Simulation summary

DFT (r2SCAN) run on Ta3Mn3C [I41md] finished: carbon electric field gradient (Vzz) = 0.25 ×10²¹ V/m², carbon electric field gradient (EFG) asymmetry parameter = 0.56